## P21/c Hf0.5Zr0.5O2 co-doped with 6.25% Ga on the cation sublattice and 3.12% F on the anion sublattice, stress-free, Hf15Zr15Ga2O62F2 SQS supercell, one configuration
DFT-PBEsol results
remark: not checked against measurements
energy relative to the polar Pca21 phase: -48.1 meV per formula unit

## reaction Ni(dmap)* → Ni(CH3N(CH3)CH2C(CH3)O)* + H* on Ni/Si-terminated NiSi(111), dmap: 1-dimethylamino-2-propoxide
harmonic transition-state theory on optB88-vdW//rev-vdW-DF2 results
remark: the same calculation in rev-vdW-DF2 missed its lab check on barriers; the barrier may be too low, as DFT didn't follow the whole path
log10 of the forward rate constant in s⁻¹ (200 °C): -4.7
log10 of the forward rate constant in s⁻¹ (300 °C): -1.6
log10 of the forward rate constant in s⁻¹ (400 °C): 0.7
log10 of the backward rate constant in s⁻¹ (300 °C, per site at unit coverages): 0.7

## gaseous WHCl4, name: tetrachlorohydridotungsten
binary-encounter-Bethe (BEB) theory on Hartree-Fock orbitals with an ωB97M-V threshold results
remark: not checked against measurements; Hartree-Fock's electronic state may differ from DFT's
total electron-impact ionization cross section at 10 eV: 0.117 Å²
total electron-impact ionization cross section at 12 eV: 0.289 Å²
total electron-impact ionization cross section at 15 eV: 1.56 Å²
total electron-impact ionization cross section at 20 eV: 5.58 Å²
total electron-impact ionization cross section at 30 eV: 11.0 Å²
total electron-impact ionization cross section at 50 eV: 15.4 Å²

## non-crystalline In-Ga oxide of metal composition In:Ga = 1:5, Ga atom (neighbours O at 1.85, 1.89 and 1.90 Å; H at 1.66 Å; nearest metal Ga at 2.75 Å; 1.66 Å from the defect) at an O vacancy holding one H (charge 0; as H on metal; the missing O was bonded to 3 Ga; nearest metals Ga at 1.8 Å, Ga at 1.9 Å, Ga at 2.2 Å, Ga at 3.3 Å and In at 3.9 Å)
LAK on r2SCAN geometries results
remark: a learned potential made the glass; the structure isn't a minimum in HSE06; this form is never the stable one in HSE06
net s spin on the atom (in its PAW sphere): 0.010 electrons
net p spin on the atom (in its PAW sphere): 0.016 electrons
net d spin on the atom (in its PAW sphere): 0.009 electrons